Simulation summary

(010) 180° DW in polar Pca21-phase ZrO2, with the tetragonal pattern kept and the polar layers shifted by half a cell, strained across the polar axis by 0% along a and +3% along b | r2SCAN+rVV10 (remark: not checked against measurements) | domain-wall energy: 228.1 mJ/m² | energy barrier for collective wall migration by one step (O remains in its cation tetrahedron): 49.5 mJ/m² | electric field at which the rigid-wall migration barrier vanishes at 0 K, with oxygen staying inside its cation tetrahedron: 3.1 MV/cm | ΔP across the domain wall with O confined to its cation tetrahedron: 97.5 μC cm⁻² | wall-normal expansion: 5 pm
cubic strontium titanium trioxide [Pm-3m], aluminum-on-strontium substitution | DD-RSH-CAM (remark: this method missed its lab check) | (+/0) thermodynamic transition level above the valence band edge: 3.91 eV | (+/0) thermodynamic transition level below the conduction band edge: 0.36 eV
*CHCHCHC → *CHCHCC + *H on CoSi2(111) (Si-terminated) | harmonic transition-state theory on r2SCAN+rVV10//rev-vdW-DF2 (remark: the same calculation in rev-vdW-DF2 missed its lab check on barriers) | base-10 logarithm of the forward reaction rate constant in s⁻¹ at 200 °C: -1.0 | base-10 logarithm of the forward reaction rate constant in s⁻¹ at 300 °C: 1.6 | base-10 logarithm of the forward reaction rate constant in s⁻¹ at 400 °C: 3.4 | log10(k_rev/s⁻¹) at 300 °C, per site at unit coverages: 4.6
AlN(10-10) (clean surface), F atom (bonded to Al of the surface; F-surface Al 1.67 Å; one of 2 alike) of reacted NF3 (split into N (on N) and 3 × F (on Al)), coverage 1.08 per nm² | PBEsol ΔSCF on r2SCAN+rVV10 geometries (remark: not checked against measurements; other products may be lower) | F 1s BE shift (reference: F attached to N in NF3 vapor): -5.75 eV
Al2O3 in the amorphous state, reaction Al-O + H2 → Al-H + H-O of one molecule with one Al-O bond, at one 1.79 Å bond picked as typical, with the attacked Al bonded to 5 O, and the leaving O to 3 Al at angles of 121° and 129° to the bond | transition-state theory on r2SCAN+rVV10 (remark: not checked against measurements; a learned potential made the glass; includes the molecule's move from another atom, where it may react more easily; rough, as the saddle's unstable mode wasn't resolved; the attacked bond doesn't fully break; a higher saddle may lie on the way; no tunnelling or back reaction) | log₁₀(k0/s⁻¹) at 25 °C, with the zero-point term absorbed into the prefactor k0: 12.4 | log₁₀(k0/s⁻¹) at 400 °C, with the zero-point term absorbed into the prefactor k0: 12.6 | log₁₀(k0/s⁻¹) at 900 °C, with the zero-point term absorbed into the prefactor k0: 12.6
the gas-phase dissociative electron attachment e⁻ + GaMe2(OEt) → GaMe(OEt)⁻ + CH3 | ωB97M-V//ωB97X-D3(BJ) (remark: not checked against measurements) | thermochemical reaction threshold ΔE(0 K): 1.71 eV
Cu(111) (clean surface), tricarbonyl(trimethylenemethane)ruthenium adsorbed on a full inhibitor layer of acetylacetone (enol) (bound by Hacac → C5H7O2* + ½ H2; 2.7 per nm²), less one molecule per cell,, 1.48 nm² cell | transition-state theory on rev-vdW-DF2//r2SCAN+rVV10 (remark: not checked against measurements; the inhibitors move aside, over an unknown barrier; with estimated vibrations) | Arrhenius activation energy Ea,des for desorption of the intact molecule, T = 250 °C: 0.51 eV | log10 of the rate coefficient for molecular desorption in s⁻¹ at 150 °C: 11.5 | log10 of the rate coefficient for molecular desorption in s⁻¹ at 250 °C: 12.7
Al(CH3CH(CH2)CH3)Br2 adspecies on the (111) surface of Al/Sc-terminated Al3Sc | r2SCAN+rVV10//rev-vdW-DF2 (remark: the same calculation in rev-vdW-DF2 missed its lab check on binding energies) | harmonic Gibbs free energy of adsorption at 10 Pa and 200 °C: -0.78 eV | harmonic Gibbs free energy of adsorption at 10 Pa and 300 °C: -0.50 eV | harmonic Gibbs free energy of adsorption at 10 Pa and 400 °C: -0.22 eV